compound, symmetry, functional, remark, E_f [eV atom⁻¹], experiment
SnBi4S7, P-3m1, rVV10, -, -0.5, -
Ni2 Pd1 Sc6 Zn3, "Cmmm, No. 65", GGA-PBEsol, -, -0.5, -
C1 N1 Ta2 Ti2, "Imm2, No. 44", GGA-PBEsol, -, -0.9, -
Al1 Hg1 Se1 Te3 Tl1, "P1, No. 1", TM, -, -0.2, -
ordered HgSn0.5Ge0.5P2, "I-4, No. 82", r²SCAN, -, 0.0, -
ordered Ga1.5Al0.5NSb, "Cm, No. 8", SCAN+rVV10, doubtful: it includes the strain energy of another functional's geometry, -0.3, -
Al1 Ir2 Si1, "Fm-3m, No. 225", r²SCAN, -, -0.6, -
Ag9 Cu1, "P4/mmm, No. 123", r²SCAN, -, 0.0, -
K2S2O5, P21/m, BLYP, doubtful: it includes the strain energy of another functional's geometry, -1.6, formation enthalpy -362.6 kcal/mol (298 K)
Hf1 S2 Se2 W1, "R3m, No. 160", r²SCAN, doubtful: it includes the strain energy of another functional's geometry, -1.0, -
C1 N1 Nb1 Ta1, "P-3m1, No. 164", GGA-PBEsol, -, -0.7, -
Al1 Co1 Ir1 Ti1, "Pmmm, No. 47", DFT-LDA, doubtful: it includes the strain energy of another functional's geometry, -0.8, -